Simulation summary

formula, case, theory, remark, initial-state Zn 1s core-level shift (CLS) from the mean Zn binding energy in the defect-free film [eV], initial-state zinc 1s core-electron binding energy minus that of the same atom without the defect [eV]
low-density amorphous structure of InGaZnO4 at 4.75 grams per cubic centimetre, "Zn atom (bonded to 4 O; 2.71 Å from the defect) at interstitial H (charge -1; as a hydroxyl; nearest metals In at 2.6 Å, Zn at 2.7 Å, In at 2.7 Å, Ga at 3.0 Å and Ga at 3.1 Å)", DFT (r2SCAN), "not checked against measurements; a learned potential made the glass; metals trap two of the electrons, and in HSE06 such forms are almost never as stable as charge +1; without the cell's charged background, about 0.2 eV higher per unit of positive charge; with the core hole its sign may differ", 0.40, 0.06